Calculated properties

DFT-r2SCAN run on LiB₃O₅ (P2₁, No. 4) finished: shear modulus = 136 GPa, Young's modulus = 321 GPa
DFT-r2SCAN run on In₃WO₆ (R-3, No. 148) finished: net magnetic moment = 0.00 μB/atom
r2SCAN+rVV10 run on Fe₄VSe₅ (P4/n, No. 85) finished: volume = 20.6 Å³/atom
DFT-r2SCAN run on SrMn₂Co₂Al₂Ge₂ (P4mm, No. 99) (remark: the magnetic order is undecided) finished: largest atomic moment = 3.45 μB, magnetisation = 0.00 T, size of the spin polarisation at Fermi level = 0.00 %, lead of parallel spins over the best other order = -65 meV per magnetic atom
DFT-r2SCAN run on TcNiSi₂ (P4/mmm, No. 123) finished: formation energy = -0.46 eV/atom
r2SCAN+rVV10 run on BeAl₂As₂Te (P3m1, No. 156) finished: bulk modulus = 71 GPa
DFT-r2SCAN run on ZnAl₂B₂ON₄ (C2/m, No. 12) finished: volume = 8.8 Å³/atom
DFT-HSE06 run on MoSiO₄ (C2/m, No. 12) finished: formation energy = -2.29 eV/atom
DFT-r2SCAN run on calcium ferrite-type CaAl₂O₄ finished: net magnetic moment = 0.00 μB/atom
DFT-r2SCAN run on YSi₂N₃ (P6₃22, No. 182) finished: density = 4.08 g/cm³, energy above competing phases = 103 meV/atom, cohesive energy = 5.99 eV/atom
r2SCAN+rVV10 run on InAlSe₂ (C2/c, No. 15) finished: density = 4.76 g/cm³, energy above competing phases = 43 meV/atom, cohesive energy = 3.74 eV/atom
DFT-r2SCAN run on PbF₂ (P-62m, No. 189) finished: net magnetic moment = 0.00 μB/atom
r2SCAN+U run on NaCoTaO4 (Pbcn) finished: density = 6.50 g/cm³, energy above competing phases = 66 meV/atom
DFT-r2SCAN run on Co₂CuGe₃ (Pnma, No. 62) finished: density = 8.18 g/cm³, energy above competing phases = 65 meV/atom, cohesive energy = 4.17 eV/atom, states at Fermi level = 0.34 per eV per atom
DFT-r2SCAN run on BaZrN₂ (P4/nmm, No. 129) finished: volume = 18.3 Å³/atom
r2SCAN+rVV10 run on CuAl2SbO6 (P-1) finished: density = 5.57 g/cm³, energy above competing phases = 60 meV/atom, cohesive energy = 5.45 eV/atom